O12Sn5Ti (Cmmm)
functional: r2SCAN
hydrogenic donor binding energy: 21.1 meV
effective Bohr radius of a hydrogenic donor: 20.6 Å
effective static dielectric constant seen by a point charge: 16.4

ScIn7N8 (Cm)
functional: r2SCAN
hydrogenic donor binding energy: 8.6 meV
effective Bohr radius of a hydrogenic donor: 66.0 Å
effective static dielectric constant seen by a point charge: 12.8

AgMg2AlTe4 (I-42m)
functional: r2SCAN+rVV10
hydrogenic donor binding energy: 38.6 meV
effective Bohr radius of a hydrogenic donor: 23.0 Å
effective static dielectric constant seen by a point charge: 8.1

B2N4Sr3 (Pm-3m)
functional: r2SCAN
hydrogenic donor binding energy: 37.7 meV
effective Bohr radius of a hydrogenic donor: 13.2 Å
effective static dielectric constant seen by a point charge: 14.4